Relaxed structures from a DFT study of these cases:
- an O vacancy with 2 N in place of 2 O beside it near the interface of amorphous SiO2 on β-Ga2O3(-201)
- an O vacancy near the interface of amorphous SiO2 on β-Ga2O3(-201)

They can include metastable forms and reference structures, such as a clean host or a free molecule. Learned potentials proposed many of the starting structures, and made any amorphous part.

A periodic cell (Ga60N2O153Si33, charge +1, net moment 1 μB), relaxed in r2SCAN:
248
Lattice="10.5862 0 0 0.3246 10.5813 0 0 0 27.0751" pbc="T T T"
Ga 4.114 6.85 0.312
Ga 8.008 0.604 0.379
Ga 10.282 2.898 0.642
Ga 1.774 4.777 0.69
O 9.797 1.116 0.847
O 3.527 5.181 0.859
O 5.84 7.188 0.91
O 8.068 9.408 0.915
O 1.444 3.042 1.127
O 8.977 6.538 1.064
O 2.078 0.335 1.23
Ga 6.393 8.853 1.324
O 10.774 8.885 1.28
O 6.964 1.653 1.425
O 3.055 8.014 1.395
O 4.135 2.397 1.483
O 6.316 4.492 1.467
O 5.155 10.128 1.529
O 9.098 3.863 1.598
O 0.857 5.984 1.709
Ga 4.576 4.107 2.218
Ga 0.173 0.092 2.281
Ga 5.336 1.229 2.341
Ga 7.461 3.251 2.311
Ga 6.607 6.121 2.333
Ga 9.051 8.475 2.288
Ga 2.493 2.112 2.408
Ga 1.496 7.563 2.431
Ga 3.544 9.623 2.416
Ga 9.713 5.474 2.542
O 7.219 8.012 2.991
O 0.81 1.538 3.323
O 1.728 9.331 3.336
O 9.547 10.069 3.278
O 3.001 3.693 3.413
O 5.102 5.696 3.397
O 10.061 7.3 3.43
O 3.508 0.76 3.46
O 5.801 2.89 3.463
O 7.976 5.329 3.461
O 6.377 0.12 3.657
O 8.54 2.298 3.68
O 4.551 8.565 3.695
O 0.144 4.406 3.759
O 2.333 6.566 3.812
Ga 8.051 0.618 4.173
Ga 10.245 2.701 4.188
Ga 1.864 4.842 4.226
Ga 4.066 6.891 4.265
Ga 6.215 9.059 4.264
Ga 1.57 9.443 5.221
Ga 3.443 0.956 5.294
Ga 5.616 3.103 5.263
Ga 7.802 5.243 5.296
Ga 9.967 7.338 5.291
O 5.113 1.437 5.899
O 7.298 3.579 5.89
O 9.482 5.679 5.925
O 1.051 7.803 5.886
O 3.236 9.869 5.869
O 0.067 0.055 5.994
O 6.617 6.44 6.034
O 8.759 8.529 6.013
O 7.903 0.729 6.061
O 2.289 2.163 6.078
O 10.113 2.836 6.069
O 4.466 4.294 6.068
O 1.704 4.947 6.101
O 3.885 7.063 6.118
O 6.047 9.187 6.097
Ga 0.71 1.584 7.039
Ga 9.423 10.058 7.033
Ga 6.131 0.378 7.122
Ga 8.324 2.477 7.065
Ga 2.919 3.711 7.083
Ga 10.54 4.568 7.106
Ga 5.088 5.814 7.093
Ga 2.117 6.698 7.086
Ga 7.237 7.944 7.104
Ga 4.268 8.822 7.116
O 9.52 1.235 8.068
O 1.14 3.337 8.144
O 3.312 5.449 8.117
O 5.494 7.578 8.11
O 2.729 8.223 8.141
O 7.641 9.695 8.108
O 4.881 10.382 8.132
O 6.81 1.887 8.199
O 8.991 3.955 8.185
O 0.582 6.099 8.153
O 1.686 0.514 8.291
O 6.127 4.751 8.331
O 8.272 6.851 8.327
O 10.432 8.987 8.285
O 3.948 2.678 8.352
Ga 3.362 1.014 8.841
Ga 9.975 7.297 8.83
Ga 7.815 5.165 8.898
Ga 1.546 9.415 8.859
Ga 5.63 3.091 8.958
Ga 9.365 1.391 9.893
Ga 0.997 3.453 10.005
Ga 3.178 5.566 9.959
Ga 5.357 7.673 9.958
Ga 7.487 9.839 9.966
O 9.19 10.306 10.445
O 4.868 5.993 10.481
O 7.051 8.127 10.488
O 0.423 1.817 10.58
O 2.667 3.925 10.611
O 3.12 1.194 10.672
O 9.891 7.343 10.698
O 1.405 9.47 10.71
O 5.617 3.246 10.826
O 7.706 5.219 10.777
O 2.14 6.819 10.823
O 4.304 8.919 10.754
O 6.023 0.353 10.894
O 10.431 4.626 10.912
O 8.34 2.333 11.233
Ga 8.054 7.062 11.645
Ga 10.307 9.204 11.587
Ga 4.269 0.042 11.661
Ga 0.58 6.215 11.686
Ga 5.764 4.917 11.786
Ga 2.796 8.389 11.812
Ga 1.508 0.734 11.879
Ga 8.847 4.169 11.923
Ga 6.415 1.903 12.044
Ga 3.534 2.903 12.037
O 8.781 8.686 12.509
O 6.42 6.415 12.643
O 10.445 0.199 12.658
O 4.703 1.592 12.741
O 3.055 10.07 12.667
O 0.792 7.869 12.842
Ga 9.165 1.448 12.852
O 1.937 2.343 12.905
O 4.217 4.484 12.866
O 1.479 5.19 13.024
O 8.994 5.94 12.952
O 3.808 7.366 13.127
O 6.918 3.613 13.179
N 7.478 0.69 13.324
O 9.701 3.14 13.311
Ga 0.855 3.576 13.727
Ga 3.125 5.758 13.667
Ga 7.925 9.486 13.898
Ga 5.547 7.401 13.951
Si 8.367 6.559 14.418
Si 0.556 7.864 14.467
N 7.273 7.921 14.556
Si 6.935 3.805 14.83
O 0.827 9.372 14.942
O 9.747 7.229 15.021
O 7.741 5.209 15.131
O 1.656 6.847 15.089
O 0.675 4.193 15.439
O 7.597 2.441 15.47
O 5.455 3.904 15.528
O 4.752 7.075 15.548
O 9.114 0.224 15.656
O 3.089 5.093 15.662
Si 1.461 5.472 15.975
Si 0.407 10.389 16.119
O 0.999 1.144 16.285
Si 8.009 1.192 16.423
O 3.155 2.725 16.406
Si 4.117 4.021 16.422
O 6.743 0.311 16.923
Si 4.763 7.943 16.875
O 3.815 9.285 16.885
O 6.28 8.424 17.243
Si 2.012 1.975 17.283
O 0.886 5.924 17.385
O 0.485 9.496 17.445
O 8.848 1.673 17.697
O 4.397 4.495 17.947
O 4.135 7.073 18.1
Si 6.65 9.762 18.061
O 2.881 0.991 18.191
O 8.056 4.089 18.178
O 1.227 2.95 18.315
Si 3.71 10.065 18.323
O 9.054 6.396 18.681
O 6.391 6.039 18.785
Si 10.675 6.244 18.766
Si 8.4 2.676 18.873
Si 4.792 5.813 18.853
O 5.259 10.129 18.861
Si 0.927 9.167 18.972
Si 7.83 5.413 19.094
O 7.909 9.517 19.056
O 2.512 9.391 19.2
O 0.658 7.625 19.326
O 7.031 2.144 19.563
Si 0.56 3.42 19.734
O 0.439 5.028 19.747
O 10.479 10.082 19.829
O 9.668 2.767 19.861
Si 8.943 9.769 20.294
O 4.26 5.782 20.37
O 7.83 4.937 20.638
O 8.067 0.425 21.146
Si 6.905 1.527 21.073
O 1.369 3.051 21.056
O 5.455 0.858 21.29
O 9.063 8.523 21.321
O 3.284 10.266 21.729
Si 7.265 4.326 22.04
Si 4.357 5.543 21.988
O 7.302 2.709 22.091
Si 4.099 0.804 22.171
O 3.504 2.286 22.161
O 5.703 4.682 22.227
Si 2.295 3.319 22.352
O 2.986 4.777 22.401
O 0.861 8.77 22.53
Si 9.803 8.633 22.772
Si 2.139 9.756 22.826
O 4.495 6.858 22.926
O 8.254 4.904 23.167
O 1.159 0.559 23.31
O 9.259 9.982 23.505
O 9.313 7.322 23.586
O 4.511 0.514 23.705
O 1.425 3.072 23.72
O 3.043 9.169 24.028
Si 8.255 6.201 24.135
O 6.72 6.629 24.254
Si 0.895 1.698 24.401
Si 5.211 7.174 24.382
O 5.518 8.758 24.637
Si 4.383 9.879 24.648
O 9.904 1.585 24.755
Si 8.975 0.225 24.895
O 8.701 5.777 25.614
O 4.275 6.676 25.588
O 7.657 0.706 25.666
O 1.657 1.413 25.82
O 9.911 9.689 25.922
O 4.072 10.448 26.134
O 0.224 7.22 26.311
O 1.794 9.364 26.341
Si 2.251 0.158 26.672
O 10.716 4.633 26.718
Si 0.362 8.77 26.699
Si 9.778 6.032 26.765

A periodic cell (Ga60N2O153Si33, charge +2), relaxed in r2SCAN:
248
Lattice="10.5862 0 0 0.3246 10.5813 0 0 0 27.0751" pbc="T T T"
Ga 4.112 6.784 0.301
Ga 8.002 0.567 0.356
Ga 10.278 2.87 0.602
Ga 1.776 4.736 0.67
O 9.782 1.094 0.834
O 3.521 5.134 0.886
O 5.833 7.139 0.893
O 8.067 9.369 0.881
O 9.001 6.543 1.06
O 2.062 0.331 1.213
O 1.418 3.026 1.159
Ga 6.39 8.81 1.249
O 10.789 8.874 1.25
O 6.96 1.616 1.403
O 3.04 7.971 1.354
O 4.124 2.359 1.46
O 6.311 4.462 1.45
O 5.147 10.081 1.473
O 9.092 3.843 1.553
O 0.853 5.946 1.682
Ga 4.577 4.06 2.207
Ga 9.052 8.418 2.235
Ga 0.161 0.06 2.256
Ga 5.327 1.185 2.294
Ga 7.462 3.22 2.27
Ga 6.6 6.088 2.322
Ga 2.486 2.069 2.393
Ga 1.485 7.525 2.403
Ga 3.532 9.58 2.359
Ga 9.717 5.429 2.517
O 7.215 7.97 2.954
O 9.534 10.024 3.244
O 0.809 1.479 3.329
O 1.728 9.286 3.313
O 3.505 0.705 3.423
O 5.801 2.853 3.435
O 3.014 3.628 3.428
O 7.982 5.291 3.438
O 5.104 5.651 3.396
O 10.078 7.264 3.396
O 6.355 0.094 3.625
O 8.536 2.275 3.648
O 0.14 4.362 3.745
O 4.526 8.525 3.656
O 2.318 6.522 3.792
Ga 8.039 0.589 4.107
Ga 10.244 2.652 4.166
Ga 1.865 4.79 4.197
Ga 4.051 6.853 4.229
Ga 6.197 9.019 4.191
Ga 3.419 0.914 5.244
Ga 5.609 3.068 5.226
Ga 9.98 7.281 5.241
Ga 1.575 9.393 5.188
Ga 7.811 5.168 5.265
O 5.084 1.405 5.863
O 7.286 3.521 5.892
O 9.486 5.629 5.896
O 1.044 7.767 5.886
O 3.232 9.831 5.862
O 0.079 0.007 5.984
O 7.904 0.698 6.009
O 6.61 6.359 6.002
O 8.773 8.472 5.959
O 6.031 9.13 6.033
O 2.283 2.106 6.069
O 10.108 2.771 6.054
O 4.459 4.243 6.054
O 1.708 4.893 6.079
O 3.87 7.015 6.09
Ga 6.12 0.337 7.01
Ga 0.701 1.534 7.036
Ga 7.236 7.87 7.002
Ga 9.433 10.018 6.961
Ga 8.327 2.408 7.06
Ga 2.92 3.651 7.057
Ga 10.545 4.508 7.059
Ga 5.077 5.758 7.063
Ga 2.123 6.646 7.053
Ga 4.262 8.766 7.078
O 7.654 9.645 7.947
O 9.491 1.167 8.106
O 1.14 3.273 8.113
O 8.996 3.907 8.137
O 3.312 5.407 8.109
O 0.598 6.037 8.125
O 5.477 7.526 8.061
O 2.72 8.177 8.14
O 4.927 10.313 8.137
O 6.781 1.791 8.197
O 1.691 0.465 8.279
O 3.947 2.628 8.345
O 6.1 4.696 8.327
O 8.279 6.79 8.251
O 10.391 8.971 8.292
Ga 9.982 7.245 8.725
Ga 3.375 0.951 8.797
Ga 7.806 5.102 8.82
Ga 1.523 9.376 8.831
Ga 5.635 3.03 8.957
Ga 7.427 9.765 9.713
Ga 3.167 5.524 9.942
Ga 5.324 7.645 9.905
Ga 9.271 1.374 9.961
Ga 0.994 3.364 9.96
O 7.07 8.059 10.279
O 4.851 5.98 10.504
O 9.021 10.27 10.546
O 3.132 1.137 10.639
O 0.391 1.744 10.564
O 2.644 3.885 10.586
O 9.913 7.292 10.617
O 7.694 5.184 10.705
O 1.348 9.426 10.697
O 5.547 3.212 10.843
O 10.441 4.562 10.844
O 4.272 8.849 10.777
O 2.126 6.755 10.871
O 8.168 2.466 10.992
O 6.402 10.562 11.067
Ga 8.142 6.982 11.38
Ga 10.274 9.135 11.608
Ga 0.531 6.147 11.668
Ga 4.541 10.579 11.681
Ga 8.893 4.006 11.793
Ga 5.788 4.909 11.759
Ga 2.724 8.367 11.763
Ga 1.43 0.715 11.882
Ga 3.56 2.841 11.934
Ga 6.488 2.068 12.213
O 6.521 6.61 12.405
Ga 7.654 10.009 12.41
O 8.636 8.527 12.464
O 10.382 0.131 12.679
O 4.72 1.552 12.682
O 2.996 10.025 12.661
O 4.222 4.451 12.809
O 9.037 5.802 12.838
O 0.648 7.87 12.845
O 1.95 2.307 12.872
O 1.394 5.135 13.015
O 6.852 3.783 13.229
O 3.67 7.295 13.175
O 9.698 3.009 13.275
N 7.41 0.902 13.407
Ga 9.2 1.243 13.53
Ga 3.053 5.614 13.576
Ga 0.827 3.498 13.713
N 6.771 6.992 13.78
Si 8.363 6.361 14.245
Ga 5.121 7.54 14.234
Si 0.333 7.936 14.466
Si 6.923 3.906 14.897
O 9.406 7.431 14.884
O 0.741 9.401 15.001
O 1.318 6.84 15.099
O 7.972 5.123 15.217
O 0.657 4.119 15.431
O 9.338 0.652 15.543
O 5.449 4.2 15.543
O 7.502 2.575 15.6
O 3.002 5.208 15.569
O 4.463 7.296 15.821
Si 1.337 5.465 15.955
Si 0.512 10.529 16.14
O 1.241 1.168 16.336
Si 8.078 1.337 16.444
Si 4.097 4.255 16.426
O 3.228 2.902 16.453
O 6.91 0.36 16.966
O 3.762 9.532 17.03
Si 4.682 8.194 17.106
O 6.263 8.584 17.171
Si 2.128 2.119 17.356
O 0.826 5.863 17.405
O 0.39 9.702 17.494
O 8.947 1.798 17.71
O 4.32 4.813 17.921
Si 6.714 9.852 18.082
O 8.088 4.181 18.248
O 3.064 1.271 18.346
O 1.245 3.061 18.329
O 4.189 7.375 18.407
Si 3.741 10.306 18.475
O 6.422 6.153 18.8
Si 10.717 6.313 18.812
O 9.096 6.47 18.802
Si 8.479 2.763 18.914
O 5.33 10.222 18.91
Si 4.82 5.992 18.956
Si 0.896 9.319 18.999
O 7.926 9.477 19.078
Si 7.845 5.499 19.167
O 0.748 7.732 19.221
O 2.451 9.681 19.256
O 7.122 2.164 19.563
Si 0.638 3.522 19.784
O 0.539 5.138 19.83
O 9.736 2.883 19.916
O 10.424 10.143 19.908
Si 8.898 9.762 20.355
O 4.324 5.798 20.463
O 7.768 5.013 20.701
Si 6.881 1.582 21.071
O 1.504 3.089 21.053
O 7.911 0.362 21.207
O 5.352 1.093 21.214
O 9.084 8.493 21.338
O 3.272 10.377 21.748
O 7.34 2.736 22.092
Si 7.26 4.351 22.101
Si 4.376 5.566 22.085
Si 4.115 0.867 22.229
O 5.697 4.671 22.35
Si 2.283 3.371 22.45
O 3.471 2.304 22.505
O 2.987 4.824 22.482
O 0.892 8.807 22.528
Si 9.841 8.625 22.781
Si 2.15 9.816 22.844
O 4.533 6.904 22.985
O 8.271 4.913 23.212
O 1.146 0.59 23.375
O 9.261 9.969 23.489
O 4.73 0.359 23.63
O 9.386 7.31 23.604
O 1.281 3.147 23.728
O 3.086 9.209 24.009
Si 8.292 6.226 24.156
O 6.775 6.718 24.253
Si 0.805 1.754 24.415
Si 5.236 7.154 24.46
O 9.813 1.6 24.737
Si 4.416 9.896 24.671
Si 8.941 0.205 24.879
O 5.454 8.711 24.912
O 8.714 5.797 25.638
O 4.305 6.506 25.596
O 7.61 0.64 25.653
O 1.529 1.498 25.865
O 9.921 9.684 25.9
O 3.702 0.061 26.057
O 0.268 7.217 26.302
O 1.809 9.405 26.303
Si 2.21 0.232 26.642
O 0.147 4.616 26.69
Si 0.389 8.776 26.668
Si 9.817 6.033 26.764

A periodic cell (Ga60N2O153Si33, charge +2), relaxed in r2SCAN:
248
Lattice="10.5862 0 0 0.3246 10.5813 0 0 0 27.0751" pbc="T T T"
Ga 4.114 6.831 0.31
Ga 8.005 0.601 0.371
Ga 10.285 2.896 0.626
Ga 1.772 4.776 0.69
O 9.789 1.119 0.854
O 3.525 5.171 0.895
O 5.839 7.176 0.913
O 8.066 9.407 0.917
O 1.44 3.046 1.146
O 8.977 6.536 1.065
O 2.079 0.347 1.228
Ga 6.39 8.847 1.3
O 10.774 8.888 1.275
O 6.958 1.653 1.423
O 3.055 8.006 1.387
O 4.138 2.402 1.51
O 6.312 4.49 1.494
O 5.154 10.125 1.513
O 9.098 3.858 1.592
O 0.856 5.983 1.71
Ga 0.164 0.087 2.277
Ga 5.346 1.207 2.349
Ga 7.475 3.239 2.316
Ga 4.56 4.128 2.255
Ga 6.617 6.138 2.348
Ga 9.052 8.468 2.281
Ga 2.47 2.099 2.42
Ga 1.494 7.564 2.425
Ga 3.54 9.617 2.396
Ga 9.716 5.471 2.539
O 7.216 8.007 2.989
O 0.804 1.526 3.335
O 1.732 9.328 3.33
O 9.546 10.06 3.28
O 3.002 3.676 3.431
O 5.108 5.696 3.41
O 10.059 7.296 3.429
O 3.517 0.762 3.452
O 5.791 2.895 3.462
O 7.976 5.318 3.462
O 6.378 0.118 3.658
O 8.536 2.292 3.683
O 4.548 8.565 3.686
O 0.144 4.4 3.759
O 2.335 6.559 3.805
Ga 8.056 0.606 4.178
Ga 10.241 2.697 4.194
Ga 1.86 4.84 4.233
Ga 4.061 6.898 4.268
Ga 6.212 9.054 4.261
Ga 1.57 9.442 5.216
Ga 3.442 0.957 5.291
Ga 5.615 3.103 5.273
Ga 7.804 5.24 5.3
Ga 9.969 7.338 5.29
O 5.113 1.434 5.895
O 7.298 3.576 5.891
O 9.483 5.678 5.927
O 1.054 7.802 5.883
O 3.237 9.87 5.863
O 0.065 0.054 5.992
O 6.618 6.435 6.041
O 8.759 8.526 6.017
O 7.902 0.726 6.063
O 2.289 2.163 6.077
O 10.111 2.834 6.074
O 4.464 4.295 6.07
O 1.707 4.948 6.106
O 3.885 7.064 6.12
O 6.045 9.184 6.094
Ga 0.709 1.581 7.037
Ga 9.424 10.057 7.032
Ga 6.13 0.376 7.12
Ga 8.323 2.474 7.072
Ga 2.919 3.71 7.088
Ga 10.54 4.568 7.109
Ga 5.086 5.813 7.097
Ga 2.117 6.7 7.092
Ga 7.236 7.944 7.104
Ga 4.267 8.822 7.115
O 9.518 1.23 8.072
O 1.141 3.336 8.144
O 3.318 5.453 8.128
O 5.493 7.578 8.114
O 2.73 8.226 8.142
O 7.639 9.696 8.108
O 4.881 10.381 8.134
O 6.806 1.885 8.201
O 8.987 3.956 8.187
O 0.581 6.1 8.155
O 1.683 0.514 8.29
O 6.118 4.749 8.342
O 8.266 6.853 8.34
O 10.43 8.987 8.285
O 3.948 2.677 8.355
Ga 3.359 1.013 8.842
Ga 9.973 7.299 8.825
Ga 7.808 5.162 8.894
Ga 1.543 9.416 8.858
Ga 5.628 3.084 8.97
Ga 9.371 1.38 9.897
Ga 1.003 3.452 10.002
Ga 3.198 5.565 9.971
Ga 5.361 7.679 9.959
Ga 7.485 9.851 9.962
O 4.886 6.001 10.515
O 7.051 8.143 10.499
O 9.19 10.293 10.458
O 0.425 1.819 10.583
O 2.67 3.927 10.617
O 3.114 1.192 10.672
O 9.885 7.35 10.701
O 1.398 9.462 10.711
O 5.617 3.245 10.84
O 7.699 5.226 10.785
O 2.144 6.817 10.822
O 4.309 8.917 10.767
O 6.018 0.359 10.896
O 10.429 4.634 10.893
O 8.337 2.339 11.217
Ga 8.081 7.064 11.606
Ga 10.305 9.201 11.605
Ga 4.258 0.047 11.665
Ga 0.587 6.211 11.681
Ga 5.788 4.91 11.81
Ga 2.78 8.398 11.797
Ga 1.502 0.743 11.888
Ga 8.859 4.152 11.897
Ga 3.533 2.911 12.042
Ga 6.407 1.901 12.068
O 8.771 8.674 12.561
O 10.437 0.201 12.658
O 4.689 1.595 12.746
O 6.445 6.457 12.664
O 3.046 10.069 12.669
O 0.775 7.865 12.843
Ga 9.141 1.439 12.851
O 1.936 2.346 12.91
O 4.221 4.498 12.87
O 9 5.942 12.942
O 1.465 5.179 13.02
O 3.766 7.364 13.133
O 6.906 3.654 13.178
N 7.455 0.739 13.335
O 9.694 3.136 13.298
Ga 0.843 3.565 13.736
Ga 3.1 5.741 13.676
Ga 5.475 7.404 13.921
Ga 7.922 9.581 13.9
Si 8.383 6.543 14.391
Si 0.543 7.874 14.469
N 7.243 7.954 14.481
Si 6.927 3.827 14.834
O 0.831 9.377 14.938
O 9.71 7.269 15.021
O 7.727 5.243 15.134
O 1.621 6.839 15.09
O 0.659 4.193 15.441
O 7.617 2.485 15.479
O 5.451 3.925 15.528
O 4.788 7.046 15.546
O 9.123 0.233 15.636
O 3.079 5.107 15.657
Si 1.447 5.467 15.985
Si 0.414 10.392 16.122
O 1.017 1.135 16.293
Si 8.027 1.216 16.408
O 3.154 2.745 16.397
Si 4.114 4.04 16.425
O 3.84 9.279 16.847
O 6.762 0.329 16.9
Si 4.794 7.946 16.857
O 6.335 8.439 17.143
Si 2.036 1.97 17.285
O 0.889 5.915 17.398
O 0.472 9.486 17.439
O 8.876 1.681 17.681
O 4.395 4.524 17.945
Si 6.688 9.759 18.022
O 4.189 7.106 18.106
O 2.946 0.992 18.161
O 8.093 4.097 18.179
O 1.252 2.933 18.325
Si 3.733 10.054 18.292
O 9.077 6.4 18.713
O 6.417 6.041 18.779
Si 10.696 6.238 18.792
O 5.289 10.072 18.825
Si 8.429 2.677 18.868
Si 4.816 5.828 18.862
Si 0.934 9.167 18.966
O 7.941 9.496 19.013
Si 7.852 5.411 19.107
O 2.522 9.403 19.163
O 0.69 7.623 19.333
O 7.051 2.143 19.536
Si 0.587 3.405 19.745
O 0.469 5.015 19.762
O 10.485 10.079 19.826
O 9.691 2.756 19.864
Si 8.945 9.757 20.28
O 4.278 5.802 20.375
O 7.832 4.926 20.646
Si 6.888 1.526 21.042
O 8.026 0.398 21.124
O 1.409 3.019 21.054
O 5.412 0.899 21.221
O 9.066 8.512 21.308
O 3.259 10.285 21.725
Si 7.26 4.311 22.043
Si 4.358 5.543 21.994
O 7.292 2.693 22.075
Si 4.102 0.795 22.168
O 5.699 4.676 22.23
O 3.503 2.271 22.279
Si 2.294 3.315 22.375
O 2.984 4.775 22.392
O 0.852 8.778 22.537
Si 9.793 8.626 22.765
Si 2.13 9.763 22.832
O 4.492 6.852 22.946
O 8.245 4.885 23.176
O 1.155 0.559 23.345
O 9.234 9.971 23.499
O 9.305 7.312 23.578
O 4.606 0.417 23.654
O 1.381 3.092 23.721
O 3.048 9.167 24.021
Si 8.251 6.191 24.132
O 6.718 6.624 24.262
Si 0.855 1.717 24.403
Si 5.199 7.137 24.412
O 9.86 1.592 24.736
Si 4.387 9.867 24.651
O 5.478 8.709 24.763
Si 8.951 0.221 24.882
O 8.704 5.773 25.614
O 4.264 6.582 25.599
O 7.634 0.689 25.667
O 1.588 1.45 25.847
O 9.912 9.7 25.917
O 4.047 10.528 26.096
O 0.227 7.225 26.313
O 1.796 9.378 26.341
Si 2.229 0.19 26.659
O 10.72 4.633 26.72
Si 0.363 8.779 26.69
Si 9.78 6.035 26.76
